Calculated properties

We ran r2SCAN on Rb₂TaCl₃F (Immm, no. 71) and found that its lowest optical phonon at the zone centre (negative if imaginary) is 38.28 cm⁻¹.
We ran PET-OMat-S (machine-learned potential) on the Pt-Cu compound PtCu₄ (I4/m, no. 87) and found that its lowest optical phonon at the zone centre (negative if imaginary) is 127.3 cm⁻¹.
When post-perovskite CaSnO₃ (+1% uniaxial strain along [100]) is calculated with r2SCAN+D3(BJ)-ATM, the lowest optical phonon at the zone centre (negative if imaginary) is 89.59 cm⁻¹, the mean electronic relative permittivity is 3.932 and the long-wavelength refractive index (mean over directions) is 1.983.
When famatinite (Cu₃SbS₄) (-1% uniaxial strain along [100]) is calculated with PBEsol, the lowest optical phonon at the zone centre (negative if imaginary) is 74.57 cm⁻¹.
When Zn2SnGeO6 (R3) is calculated with r2SCAN, the lowest optical phonon at the zone centre (negative if imaginary) is 119.4 cm⁻¹.
We ran PBEsol on AlB2-type TiB₂ (-1.5% uniaxial strain along [11-20]) and found that its lowest optical phonon at the zone centre (negative if imaginary) is 522.3 cm⁻¹.
We ran PBEsol on the yttrium gallium telluride Y₂GaTe (R-3m, no. 166) and found that its lowest optical phonon at the zone centre (negative if imaginary) is 122.2 cm⁻¹, its resistivity from phonons at 300 K (in the basal plane) is 32.09 μΩ cm, its resistivity from phonons at 300 K (along c) is 59.01 μΩ cm, its electron-phonon coupling constant λ is 0.330 and its electrons' mean free path at 300 K is 6.967 nm.
We ran PBEsol on the scandium nickel arsenide Sc₂NiAs (Amm2, no. 38) and found that its lowest optical phonon at the zone centre (negative if imaginary) is 131.9 cm⁻¹.
When the potassium tin hydride KSnH (Ama2, no. 40) (-1% biaxial strain in the (001) plane) is calculated with r2SCAN, the lowest optical phonon at the zone centre (negative if imaginary) is 33.66 cm⁻¹.
When Ag2CdSiS4 (Pmn21) (-0.8% biaxial strain in the (010) plane) is calculated with PBEsol, the lowest optical phonon at the zone centre (negative if imaginary) is 32.25 cm⁻¹.
When the titanium vanadium nitride TiVN (P4/mmm, no. 123) is calculated with PET-OMat-S (machine-learned potential), the lowest optical phonon at the zone centre (negative if imaginary) is 182.9 cm⁻¹.
When Cd₂GeSe₄ (I-4, no. 82) is calculated with PBEsol, the lowest optical phonon at the zone centre (negative if imaginary) is 53.17 cm⁻¹.
When the Zn-Mn-Sn compound ZnMnSn (P4/nmm, no. 129) is calculated with PET-OMat-S (machine-learned potential) (remark: not the ground state), the lowest optical phonon at the zone centre (negative if imaginary) is 77.72 cm⁻¹.
When LaMo₂Si₂C (P4/mmm, no. 123) is calculated with LDA, the lowest optical phonon at the zone centre (negative if imaginary) is 129.6 cm⁻¹.
We ran PBEsol on Cs₂ZrBr₅I (I4mm, no. 107) (+0.8% biaxial strain in the (100) plane) and found that its lowest optical phonon at the zone centre (negative if imaginary) is 18.77 cm⁻¹, its mean electronic relative permittivity is 3.741 and its long-wavelength refractive index (mean over directions) is 1.934.
When the indium arsenide In₃As₂ (R-3m, no. 166) (on the lattice of Sc3As2) is calculated with PBEsol, the lowest optical phonon at the zone centre (negative if imaginary) is 65.03 cm⁻¹.